Computed values

Formula & Space group & Method & Result \\
\hline
KSrMoCl$_6$ & P$\bar{3}$1c & r²SCAN+U+rVV10 & hole mass (in the ab plane) 7.5 m_e; hole mass (along c) 4.2 m_e \\
Pm$_5$Re$_2$O$_{12}$ & C2/m & DFT (r2SCAN) & hole mass (at 6° from a) 2.4 m_e; hole mass (along b) 7.8 m_e; hole mass (at 6° from the normal to the ab plane) 17 m_e \\
Cd$_2$Mn(PO$_4$)$_2$ & P$\bar{1}$ & r²SCAN+U & hole mass (at 10° from a) 4.0 m_e; hole mass (at 14° from [1−11]) 9.4 m_e; hole mass (at 23° from [011]) 28 m_e \\
Ag$_3$B$_5$O$_9$ & P2$_1$2$_1$2$_1$ & DFT (r2SCAN) & hole mass (along b) 2.0 m_e; hole mass (along c) 7.5 m_e; hole mass (along a) 7.9 m_e \\